amorphous SiO$_{2}$ with 4.1×10¹⁴ OH/cm², tricarbonyl(trimethylenemethane)ruthenium adsorbed on a full inhibitor layer of butyl(dimethylamino)dimethylsilane (bound by SiMe2(nBu)(NMe2) + H* → SiC6H15* + C2H7N; 2.1 per nm²), less one molecule per cell,, surface cell area 1.45 nm² by transition-state theory on HSE06-D3(BJ)//r2SCAN+rVV10 (remark: not checked against measurements; one patch of a glass that a learned potential made; the slab has a lower form; with estimated vibrations) -> Arrhenius activation energy of molecular desorption at 250 °C 0.61 eV, common logarithm of k$_{des}$ in s⁻¹ for the molecularly adsorbed species leaving intact at 150 °C 10.2, common logarithm of k$_{des}$ in s⁻¹ for the molecularly adsorbed species leaving intact at 250 °C 11.6, common logarithm of k$_{des}$ in s⁻¹ for the molecularly adsorbed species leaving intact at 350 °C 12.6
beta-silicon carbide, N-vacancy pair (N$_\text{C}$–Vac$_\text{Si}$), 3C polytype, charge 0, spin 3/2, about C3v symmetry, nucleus: Si with 4 C at 1.84 to 1.90 Å, 1.84 Å from the atom with the most spin, mean of 3 alike by HSE06 (remark: a state with opposed spins is lower; not HSE06's ground state; the isotropic part lacks core polarization) -> ²⁹Si principal hyperfine coupling constant (smallest in magnitude) 10.8 MHz, ²⁹Si A-tensor principal component of second-largest magnitude 11.0 MHz, ²⁹Si principal hyperfine coupling constant of largest magnitude 11.4 MHz
gas-phase reaction Mg(OtBu)2 + H2O → Mg(OH)(OtBu) + tBuOH by PBE0-D3(BJ) (remark: not checked against measurements) -> 298 K reaction enthalpy 2.3 kJ/mol, ΔS of reaction at T = 298 K and p = 1 bar 31 J/(mol K)
amorphous InGaZnO4, O atom (bonded to 1 Ga and 3 Zn; 3.41 Å from the defect) at interstitial H (charge -1; as a hydroxyl; nearest metals Zn at 2.3 Å, Ga at 2.4 Å, Zn at 2.6 Å, Ga at 2.7 Å and Zn at 2.7 Å) by r2SCAN (remark: such values missed their lab check; a learned potential made the glass; the structure isn't a minimum in HSE06; it may ionize in a larger cell; metals trap two of the electrons, and in HSE06 such forms are almost never as stable as charge +1; includes a lasting rearrangement of the glass) -> ¹⁷O quadrupole coupling constant (C_Q) 2.87 MHz, EFG asymmetry parameter η 0.27
Pd$_{2}$Si (palladium silicide) (P$\bar{6}$2m), N interstitial defect (N$_\text{i}$), energetically preferred site, N with 2 neighboring Si by r2SCAN (remark: rough, from a coarse k-mesh) -> Ω$_{rel}$ 8.7 Å³
CH$_{3}$CC/γ-TiAl(110) (Al-terminated) by r2SCAN+rVV10//rev-vdW-DF2 (remark: the same calculation in rev-vdW-DF2 missed its lab check; the slab's lower magnetic state isn't used) -> formation energy (reference species: CH$_{4}$(g), H$_{2}$(g)) 2.94 eV
w-aluminum nitride, N antisite on the Al site (N$_\text{Al}$), spin magnetic moments of 2 and 1 μB in charge states -2 and -3, respectively, metastable in charge state -3 by HSE06 -> (−3/−2) thermodynamic transition level above the valence band edge 4.12 eV, (−3/−2) thermodynamic transition level below the conduction band edge 1.48 eV
aqueous conversion of [VCl(H2O)5]²⁺ (octahedral, triplet) to [VCl(H2O)6]²⁺ (capped trigonal prismatic, triplet), liquid water as the balancing species by LC-ωPBE-D3(BJ)/SMD//B3LYP-D4 with no outer waters (remark: not checked against measurements) -> standard Gibbs free energy change at 25 °C 48.2 kJ/mol
amorphous In-Ga-Zn oxide (In:Ga:Zn = 1:3:2), Zn atom (bonded to 4 O; 3.40 Å from the defect) at an O vacancy (charge +2; the missing O was bonded to 3 Ga; nearest metals Ga at 1.9 Å, Ga at 1.9 Å, Ga at 2.4 Å, Zn at 2.7 Å and Zn at 3.1 Å) by HSE06 on r2SCAN geometries (remark: such values missed their lab check; a learned potential made the glass) -> C_Q (e²qQ/h) of ⁶⁷Zn -16.5 MHz
substitutional As on the S site in freestanding GaS monolayer by HSE06 (remark: a charge is only barely stable) -> favored charge state with the Fermi energy at the gap centre -1 e, upper limit of the stable charge-state range 1 e, minimum stable charge state -1 e
decomposition of surface-bound RuO$_{4}$ to surface-bound RuO$_{3}$ and O on Ru(0001) with 11.8 coadsorbed Si atoms per nm², supercell area of 1.02 nm² by RPBE//rev-vdW-DF2 (remark: it may split as it lands; the layer has a lower arrangement that the search missed; the barrier may be too high, as the path starts above the reactants' lowest state; the saddle has no imaginary mode on a rigid slab; the surface itself rearranges; the layer rearranges into a lower form than its reference) -> reaction barrier measured from the adsorbed reactant 0.24 eV
the reaction Si2H6* → 2 SiH3* on Ru/Si-terminated CsCl-type RuSi(110) by harmonic transition-state theory on optB88-vdW//rev-vdW-DF2 (remark: the same calculation in rev-vdW-DF2 missed its lab check on barriers; it probably has a faster way to split) -> log₁₀(k_−1/s⁻¹), reverse step, per site with θ = 1 for each reacting adsorbate, T = 300 °C 6.0, log10 γ at 300 °C, γ = reaction probability per gas-surface collision 0.0
F-terminated m-HfO$_{2}$($\bar{1}$11) (18.3 F nm⁻²), N atom (bonded to 2 C and Si, and to Hf of the surface) of intact adsorbed SiMe3(NMe2), areal coverage of 0.76 per square nanometer by r2SCAN on r2SCAN+rVV10 geometries (remark: the surface is metastable, as it has a lower form; a bond of the surface opens) -> Bader effective charge of nitrogen in the ground state -1.49 e, final-state Bader charge of N, including the core-hole charge -1.31 e, Bader electrons gained by the adsorbate upon core-hole creation (overestimates the charge transfer) 0.16
a 5-atom Ru cluster on W(110), lowest form found, unreacted with the surface by PBEsol (remark: the same calculation in r2SCAN+rVV10 missed its lab check) -> island binding energy per atom with respect to well-separated adatoms (> 0 if bound) 0.09 eV, adatom detachment energy (one atom, final state an isolated adatom) 0.10 eV, formation energy per atom relative to the bulk metal 0.15 eV, E$_{b}$/n relative to isolated gas-phase atoms (positive = bound) 7.62 eV, fragmentation energy, N → 3 + 2 atoms, both fragments adsorbed 0.35 eV
AlH$_{2}$(N(CH$_{3}$)$_{3}$) adsorbed at the Al/Ni-terminated (110) face of NiAl by rev-vdW-DF2 (remark: this method missed its lab check) -> E$_{f}$ (vs. Al(s), CH$_{4}$(g), NH$_{3}$(g), H$_{2}$(g)) 0.85 eV
a-In–Ga–Zn–O with cation ratio In:Ga:Zn = 3:1:2, O atom (bonded to 1 In, 1 Ga and 1 Zn at 1.89 to 2.07 Å), defect-free, melt-quenched sample 2 by LAK on r2SCAN geometries (remark: such values missed their lab check; a learned potential made the glass) -> ¹⁷O quadrupole coupling constant (C_Q) 4.10 MHz
Si–O cleavage reaction of Si(OH)$_{3}$-OH with H$_{2}$PO$_{4}$⁻ (solvent: water), associative attack at 1 molar etchant, with 3 more water molecules included explicitly by PBE0-D3(BJ)/SMD//B3LYP-D4 (remark: this method missed its lab check) -> free energy of activation ΔG$_{act}$ (25 °C, max. rise from reactants or any prior minimum) 55.8 kJ/mol, log10 of the per-bond transition state theory rate in s⁻¹ at 25 °C in 1 M etchant 3.0
zinc-blende GaP (F-43m), Co on Ga's site, charge -1, 3 unpaired electrons, no free-carrier scattering, 1e20 defects/cm³, 300 K, relaxation-time approximation by r2SCAN + T-matrix and Boltzmann transport (remark: this method missed its lab check on dopants that give free carriers; the defect's scattering is probably a little low; leaves out scattering by the defect's spin or reorientation; the change in the bonds probably reaches beyond the atoms calculated) -> cut-off frequency below which phonon modes account for 50% of the lattice heat conduction 2.0 THz, cutoff phonon mean free path for 50% accumulation of κ$_{lat}$ 750 nm
Al substituting for Hf at the 180° domain wall on (010) in ferroelectric orthorhombic (Pca2_1) Hf$_{0.5}$Zr$_{0.5}$O$_{2}$, with the tetragonal pattern kept and the polar layers in register, cations ordered in planes that alternate along c, at +1% biaxial strain across the polar axis, charge -1, defect at (0, 0, 0) of the non-polar parent's cell, one defect per 53 Å² of wall by r2SCAN on r2SCAN+rVV10 geometries (remark: not checked against measurements; uncorrected for its images' field, which can attract the wall) -> absolute energy difference between the two domains 0.001 eV
Zn+Ta co-substituted rocksalt GaN (cation-site fractions: 16.7% Zn, 8.33% Ta), 0 GPa, Ga$_{36}$Zn$_{8}$Ta$_{4}$N$_{48}$ quasirandom supercell, single configuration by r2SCAN (remark: the same calculation in r2SCAN+rVV10 missed its lab check) -> energy relative to the wurtzite phase 733.3 meV per formula unit
180° domain wall on the (100) plane in tetragonal PbTiO$_{3}$ by PBEsol (remark: the same calculation in r2SCAN+rVV10 missed its lab check) -> domain-wall width, defined as 2ξ of the fitted tanh profile 2.5 Å
hexagonal lanthanum(III) oxide, N-vacancy pair (N$_\text{O}$–Vac$_\text{La}$), charge +1, spin 1/2, on the O site with 4 La at a mean 2.39 Å, about C1 symmetry, nucleus: O with 1 N at 1.36 Å and 3 La at 2.59 to 2.67 Å, 1.36 Å from the atom with the most spin by HSE06 -> ¹⁷O HFC principal value A$_{ii}$ (lowest in magnitude) 9.75 MHz, oxygen-17 hyperfine interaction tensor eigenvalue with the middle absolute value 12.2 MHz, principal component of A(¹⁷O) with the largest absolute value -76.5 MHz, core correction A$_{1c}$ to the ¹⁷O Fermi-contact hyperfine coupling 22.4 MHz
CuAl$_{2}$ (copper dialuminide) (I4/mcm), suspended (110)-oriented film, 1.98 nm in thickness,, conduction along [001] at 300 K, partitioned by atomic-sphere projection weights, slab of 19 atomic layers cleaved to leave Al 0.77 Å above the underlying Cu plane on each face by r2SCAN -> layer-resolved ballistic conductance fraction (layer 1 from the top, Al plane) 2.2 %, layer-resolved ballistic conductance fraction (layer 2 from the top, Cu plane) 11.7 %, layer-resolved ballistic conductance fraction (layer 3 from the top, Al plane) 2.4 %, layer-resolved ballistic conductance fraction (layer 4 from the top, Al plane) 4.5 %, layer-resolved ballistic conductance fraction (layer 5 from the top, Al plane) 2.7 %, layer-resolved ballistic conductance fraction (layer 6 from the top, Cu plane) 11.6 %
ABC-type thermal ALD of RuAl (A = RuF5, B = Al(N(CH3)2)3, C = H2) on RuAl(100) with Al termination, doses: 10 Pa for 2 s then 100 Pa for 10 s then 100 Pa for 10 s, with 5 s purges by a mean-field microkinetic model on rev-vdW-DF2 (worse than guessing on published processes) (remark: this model missed its lab check; saturation is unsure, as dense layers rebuild the surface; by-products leave only because the model's crowding weakens their binding; the cycles deposit an excess of the co-reactant's metal, off the film's composition; the amount may depend on the film's assumed reach; the co-reactant alone keeps depositing its own metal; the outcome rests on a by-product's vapour pressure, which is very unsure) -> net Al deposition per ALD cycle at 400 °C 580 atoms/nm², net Ru deposition per ALD cycle at 400 °C 5.9 atoms/nm²
P-O cleavage in PO(OH)$_{2}$-OSi(OH)$_{3}$ (cluster model of PSG, etchant: OH⁻, solvent: water), 1 M etchant, +3 explicit H2O, direct reaction, no adduct formed by ωB97M-V/C-PCM//B3LYP-D4 (remark: this method missed its lab check) -> ΔG$_{RC}$ relative to isolated reactants (T = 25 °C) -97.3 kJ/mol, Gibbs energy of the transition state relative to the separated reactants (P-O forms, P-O breaks and H transfer, 25 °C) 30.8 kJ/mol, free energy of the product complex with respect to the isolated reactants at 25 °C -96.2 kJ/mol
Sn–Os pair (neutral atoms, isolated), most stable electronic state found within the spin-unrestricted approach by scalar-relativistic PBE0 (remark: unlike r2SCAN's) -> net number of unpaired spins at a separation of 0.45 Å 2
perovskite SrHfO$_{3}$ supercell of 8 formula units with 2 Hf replaced by Sc and 1 O removed, most stable configuration found, stress-free, Pm symmetry, pseudocubic setting (a ≤ b ≤ c) by LDA (remark: not checked against measurements; includes local shifts around the defects) -> mean polar displacement Δ_Hf along a 0.000 Å, average b-axis polar displacement of hafnium atoms 0.022 Å, average Hf polar off-centering along c 0.017 Å, polarization estimated from nominal ionic charges 2.4 μC/cm²
Si(100)-(2×1), with one H on each dimer atom, MoO2Cl2 adsorbed on a full inhibitor layer of butylphosphonic acid (bound by BuPO3H2 + H* → PC4H10O3* + H2; 5.1 per nm²), 1.18 nm² cell by rev-vdW-DF2//r2SCAN+rVV10 (remark: not checked against measurements) -> molecular adsorption energy (negative if bound) -0.28 eV
rocksalt-structured AlN with substitutional Ga at a cation fraction of 33.3%, 0 GPa, Al$_{32}$Ga$_{16}$N$_{48}$ quasirandom supercell, single configuration by r2SCAN (remark: the same calculation in HSE06 missed its lab check) -> calculated band gap (counting any defect levels) 3.36 eV
C interstitial solute at the (111) TB in MnP-type NiSi, areal solute density 1/1.14 nm⁻² by r2SCAN (remark: not checked against measurements; the cut leaves faces that lie above the crystal's plain ones) -> effect of solute on work of separation, per solute atom, Rice-Wang (positive = cohesion-enhancing, negative = embrittling), ground-state solute site on either fracture surface -0.70 eV, Δ(2γ_int), solute at its most stable site on either fracture surface -0.10 J/m², free surface segregation energy E$_{seg}$ (bulk NiSi interstitial reference, solute in its lowest-energy site on either fracture surface, exothermic negative) -2.39 eV
the reaction SiI3OC(CH3)(CHC(CH3)(O))* → SiI2OC(CH3)(CHC(CH3)(O))* + I* on Si-terminated CoSi2(111) by optB88-vdW//rev-vdW-DF2 (remark: the same calculation in rev-vdW-DF2 missed its lab check) -> transition-state level on the energy profile, with the gas-phase reactant as zero -0.98 eV
formation of [Zr(HPO$_{4}$)(OH)$_{2}$(H$_{2}$O)$_{3}$] and H$_{2}$O from [Zr(OH)$_{4}$(H$_{2}$O)$_{2}$] and H$_{3}$PO$_{4}$ in aqueous solution, ligand, in any protonation state: phosphate by ωB97M-V/C-PCM//B3LYP-D4 with no outer waters (remark: not checked against measurements, and ωB97M-V/SMD's mean absolute error on binding constants is 8.1 log units) -> log K at 25 °C 8.4